DFT results

1. Hf0.25Zr0.75O2 in the polar orthorhombic phase (space group Pca2_1, No. 29) with uncompensated V_O on 4.69% of O sites, stress-free, one quasi-random Zr24Hf8O61 cell, uniform polarization reversal with the polar and spacer layers swapping roles: r²SCAN+rVV10 (remark: not checked against measurements; an electronic state is unsure; a structure wasn't relaxed in its final electronic state) energy difference between the reversed and initial states at fixed dopant positions 22.7 meV per formula unit
2. Sc- and Ta-codoped o-ZrO2 (Pca2₁), Sc at 6.25% and Ta at 6.25% of the cation sublattice, stress-free, one quasi-random Zr28Sc2Ta2O64 cell, uniform polarization reversal with the polar and spacer layers swapping roles: LDA (remark: not checked against measurements) energy difference between the reversed and initial states at fixed dopant positions 1.1 meV per formula unit, Ps = ΔP/2 along the c axis 56.8 μC/cm2